First-principles data

TaLaSi$_3$ (space group P6$_3$/mmc), (11$\bar{2}$0) facet, t$_{film}$ = 9.3 Å by HSE06 → average DOS within approximately ±0.2 eV of the Fermi level 0.528 states/eV per atom